First-principles data

| Crystal | Symmetry | Case | Theory | Remark | Result |
|---|---|---|---|---|---|
| bare ruthenium(0001) | - | reaction HfCl4 → HfCl3* + Cl* at a full inhibitor layer of methanesulfonic acid (bound by MeSO3H → CH3SO3* + ½ H2; 5.7 per nm²), cell footprint 1.57 nm² | rev-vdW-DF2//r2SCAN+rVV10 | not checked against measurements; a product has no bond to the surface, and might desorb; includes a rearrangement of the surface; the inhibitors move aside, over an unknown barrier | energy of the adsorbed products relative to the separated reactants -0.84 eV |
| CH<sub>3</sub>I adsorbed on the N/Ti termination of TiN(100) | - | - | optB88-vdW//rev-vdW-DF2 | the same calculation in rev-vdW-DF2 missed its lab check on binding energies | G<sub>ads</sub> (harmonic), 10 Pa, 200 °C 0.50 eV; G<sub>ads</sub> (harmonic), 10 Pa, 300 °C 0.72 eV; G<sub>ads</sub> (harmonic), 10 Pa, 400 °C 0.93 eV |
| one additional O atom incorporated in an amorphous TiSi matrix | - | in one cell, at the highest saddle of the easiest endless path, with nearby atoms Si 1.70, Ti 2.05, Ti 2.21, Ti 2.44 Å away, without zero-point energy | PBEsol on rescaled r2SCAN geometries | not checked against measurements; a most stable site has a host atom moved to another place, and a lower one may have been missed; for H in metallic glasses such barriers are mostly above the measured ones; a learned potential made the glass | diffusion barrier 1.98 eV |
| AlN (wurtzite), Zn content 8.33% and Ti content 8.33% of cation sites | - | zero stress, one Al<sub>40</sub>Zn<sub>4</sub>Ti<sub>4</sub>N<sub>48</sub> special quasirandom structure (SQS), single-domain | LDA | not checked against measurements | C11 365 GPa; C12 149 GPa; C13 123 GPa; C33 318 GPa; C44 104 GPa |
| Mo(110)-(2×1)-O (θ = 1/2, 3-fold hollow sites) | - | O atom (in CH3O3S; bonded to S, and to 2 Mo of the surface) of reacted MeSO3H (split into CH3O3S (on Mo) and H (on O)), adsorption density 0.89 nm⁻² | r2SCAN+rVV10 | other products may be lower | internuclear distance of the oxygen-sulfur bond 1.52 Å; shortest O–Mo bond length to the surface 2.24 Å; largest O(adsorbate)–Mo(surface) bond distance 2.34 Å; height relative to the topmost heavy atom of the surface before adsorption 0.8 Å |
| Cu<sub>2</sub>O(100) surface bearing 5.6 bridging OH groups per nm², representing the native oxide of copper | - | inhibitor layer of (dimethylamino)trimethylsilane (bound by SiMe3(NMe2) + H* → SiC3H9* + C2H7N), lateral cell area 1.43 nm², 0.7 molecules per square nanometre | r2SCAN+rVV10 | - | top of the occupied states of the slab on the absolute (vacuum) energy scale -4.04 eV; E<sub>CBM</sub> − E<sub>vac</sub> of the slab -2.88 eV |
| (111) facet of MgO, hydroxylated to 13.1 bridging OH per nm² | - | O atom (in HMgO; bonded to H and Mg) of the adsorbed product of the step O-Mg(C5H5)* + H2O → O-Mg(OH)* + CpH (earlier: MgCp2 binds at O-H and loses Cp as CpH), adsorption density 1.09 nm⁻² | r2SCAN ΔSCF on r2SCAN+rVV10 geometries | not checked against measurements; the product may have lower forms | shift in O 1s core ionisation energy relative to oxygen attached to 2 H in H<sub>2</sub>O gas -6.29 eV; ΔBE_initial(O 1s) vs. O bonded to 2 H in H<sub>2</sub>O(g) -4.00 eV; O 1s final-state shift (screening part only) vs. O bonded to 2 H in H<sub>2</sub>O(g) -2.29 eV |
| Si<sub>2</sub>H<sub>6</sub>* dissociation to SiH<sub>3</sub>SiH<sub>2</sub>* + H* over Br-precovered (8.8 nm⁻²), Si-terminated C54-TiSi<sub>2</sub>(111) | - | 1.36 nm² of surface per periodic cell | rev-vdW-DF2 | not checked against measurements; the surface itself rearranges; the layer rearranges into a higher form than its reference, and a lower one may exist; an adsorbed state may be short-lived; the layer has a lower arrangement that the search missed; the search may have missed a lower arrangement of the layer; may include a further rebuilding of the surface; the layer is metastable | reaction energy with each species adsorbed separately 0.15 eV |
| aqueous cleavage of the Si-O bond of Si(OSiH3)2(SiH3)-OSiH3 (a cluster model of silicon's native oxide) by OH⁻ | - | associative pathway, 3 additional explicit waters, etchant concentration 1 mol/L | ωB97M-V/C-PCM//B3LYP-D4 | this method missed its lab check | Gibbs free energy barrier at 25 °C (largest rise from the reactants or any preceding minimum) 46.8 kJ mol⁻¹; base-10 logarithm of the per-bond Eyring rate in s⁻¹ at 25 °C and an etchant concentration of 1 mol L⁻¹ 4.6 |
| gallium mononitride | P6<sub>3</sub>mc | ordered alloy with aluminum at a site fraction x = 1/4 on the gallium sublattice, wurtzite phase, neutral Ga<sub>3</sub>AlN<sub>4</sub> cell with P3m1 symmetry, Al ordered in complete (0001) layers, under uniaxial tensile stress along [0001] | r²SCAN | - | volume strain ε<sub>V</sub> in tension at ε = 1% 0.6 %; volume strain ε<sub>V</sub> in tension at ε = 2.5% 1.6 %; volume strain ε<sub>V</sub> in tension at ε = 5% 3.3 %; volume strain ε<sub>V</sub> in tension at ε = 7.5% 5.3 %; volume strain ε<sub>V</sub> in tension at ε = 10% 7.3 %; volume strain ε<sub>V</sub> in tension at ε = 12.5% 9.7 % |
| Hf(OMe)4 adsorbed on α-cristobalite SiO2(101) with 2.4 OSiMe3 and 2.4 OH per nm² | - | associative (non-dissociative) adsorption at 0.61 nm⁻² | r2SCAN+rVV10 | not checked against measurements; one of several forms of this termination; counts from the monomer, though the vapour can be largely dimers | electronic adsorption energy ΔE<sub>ads</sub>, exothermic negative -0.95 eV |
| gaseous Ge(SiH3)2⁺ | - | doublet, cation of: bis(silyl)germanium | ωB97X-D3(BJ) | - | germanium–silicon distance (centre to ligand) 2.416 Å; angle between two Ge–Si bonds 127 degrees |
| gaseous NiMe2 | - | name: dimethylnickel | r2SCAN-D4//ωB97X-D3(BJ) | not checked against measurements; the double hybrid and the other functionals disagree; a ground state's spin is unsure | electron affinity at the fixed neutral geometry 1.16 eV |
| gaseous Mo(acac)2 | - | name: bis(acetylacetonato)molybdenum | PBE0-D3(BJ)//ωB97X-D3(BJ) | not checked against measurements | vertical ionisation energy (VIE) 6.47 eV; adiabatic ionization energy 5.86 eV; electron affinity at the fixed neutral geometry 0.49 eV |
| wurtzite aluminium nitride | - | N self-interstitial neighboring a N self-interstitial (N<sub>i</sub>–N<sub>i</sub>), charge 0, atom: Al with 6 N at 1.86 to 2.31 Å, 1.9 Å from the defect | r²SCAN | - | ground-state partial charge on aluminum from Bader analysis 2.41 e; change in Al Bader charge relative to the perfect crystal 0.01 e |
| second intermediate along the pathway by which H<sub>2</sub>SO<sub>4</sub> breaks the Si–O bond of Si(OSiH<sub>3</sub>)F<sub>2</sub>-OSiH<sub>3</sub> (a cluster representing SiO<sub>2</sub>) in water | - | 3 further explicit waters, etchant at 1 mol/L, its parts already together, associative path; at this point: adduct | B3LYP-D4/C-PCM | - | Si–O distance to the leaving group 1.887 Å |
| ZnF<sub>2</sub> on Rh(111) | - | - | rev-vdW-DF2 | some starts fell apart, so it may be short-lived | smallest bond length between Zn of the adsorbate and Rh of the surface 2.60 Å; smallest bond length between F of the adsorbate and Rh of the surface 2.08 Å; maximum Zn–F bond distance in the adsorbate 2.03 Å |
| amorphous Si<sub>3</sub>N<sub>4</sub> film surface with NH<sub>2</sub> and NH site densities of 4.3 and 4.3 nm⁻², respectively | - | reaction N-H* + SiCl4 → N-SiCl3* + HCl, 1.16 nm² periodic slab, gas held at 10 Pa | transition-state theory on ωB97M-V//r2SCAN+rVV10 | r2SCAN+rVV10 missed its lab check on sticking probabilities; includes a surface proton's move; its edge-sharing tetrahedra may be unusually reactive; one patch of a glass that a learned potential made; the adsorbed by-product has given its proton to another atom; the slab has a lower form | lg(r<sub>net</sub> / s⁻¹) per site, competing pathways excluded, T = 150 °C 3.3; lg(r<sub>net</sub> / s⁻¹) per site, competing pathways excluded, T = 250 °C 2.7; lg(r<sub>net</sub> / s⁻¹) per site, competing pathways excluded, T = 350 °C 2.3; lg(r<sub>net</sub> / s⁻¹) per site, competing pathways excluded, T = 450 °C 2.1 |
| Si-doped anatase TiO<sub>2</sub> (1 Si replacing Ti per 8 f.u.) | - | (101) film at -2% biaxial strain, space group Cm, the ideal anatase cell's axes | LDA | the same calculation in PBEsol on the r2SCAN+rVV10 structure missed its lab check | optical relative permittivity parallel to a 6.27; ε^∞_bb 6.47; optical dielectric constant along the c axis 5.97 |
| 2×1-reconstructed Ge(001), otherwise H-terminated | - | reaction Si3H8(g) → SiH(SiH3)2* + H* (dissociative adsorption) at the two atoms of one dimer (bare Ge and bare Ge), cell cross-section 2.56 nm² parallel to the surface | r2SCAN+rVV10 | - | ΔE<sub>ZPE</sub> of the intrinsic activation barrier (adsorbed state → TS) -0.03 eV; zero-point energy correction to the transition-state energy relative to the separated reactants -0.02 eV; zero-point energy correction to the adsorption energy before reaction 0.01 eV; zero-point energy correction to the reaction energy from the separated reactants to the product 0.03 eV |
| diffusion of the Si self-interstitial along the Σ9 (221)[1-10] symmetric tilt grain boundary in fluorite CoSi2 | - | - | r²SCAN | not checked against measurements; a path might leave an antisite behind | energy barrier to migration along [11-4] 1.67 eV |
| 4H-carborundum | - | Sb on the C site (SbC), site 2b, first coordination shell 4 × Si, average site–Si distance 1.88 Å | r²SCAN | - | Q<sub>Bader</sub>(Sb), q = +1 -1.68 e; Q<sub>Bader</sub>(Sb), q = 0 -1.66 e |
| non-crystalline SiOCN with 11 atom % H (represented by Si<sub>40</sub>O<sub>40</sub>N<sub>18</sub>C<sub>10</sub>H<sub>14</sub>) | - | reaction Si-O + NH3 → Si-NH2 + H-O of one molecule with one Si-O bond, representative scissile bond of 1.64 Å, attacked Si center 4-fold coordinated by O, departing O 2-fold by Si with a bond angle of 114° | PBE0-D3(BJ) on r2SCAN+rVV10 geometries | the same calculation in r2SCAN+rVV10 missed its lab check on reaction energies; the glass is a bond-switching model | ΔE<sub>rxn</sub> (vs. free molecule + empty glass, negative = favourable) 1.55 eV |
| gas-phase reaction HfI4 + cyclo[OSiH2OSiH2OSiH2] → Hf(OSiH2OSiH2OSiH2I)I3 | - | second reactant: a molecular model of a siloxane ring of three Si; surface modeled: silica | ωB97X-D3(BJ) | the new group bends back onto the metal, which a surface may not allow; the bond is only partly broken in the product | charge on the hafnium centre in the product by Hirshfeld partitioning 0.48 e; Hirshfeld charge q(Si) at the product's reaction site 0.40 e |